{"compound": "zinc-blende CdTe", "space_group": "F-43m", "system": "Cl on Te's site next to interstitial H, charge 0, atom: Cd with 1 H at 1.87 Å, 3 Te at 2.84 to 2.97 Å and 1 Cl at 3.50 Å, 1.9 Å from the defect", "method": "HSE06 ΔSCF on r2SCAN geometries", "remark": "such values missed their lab check, which had only other elements", "ΔE_B(Cd 3d) relative to the perfect crystal [eV]": -0.01}